{"compound": "Mg₂Ni₃O₈", "space_group": "P6₃mc, no. 186", "method": "rSCAN", "calculated Eg [eV]": 0.6}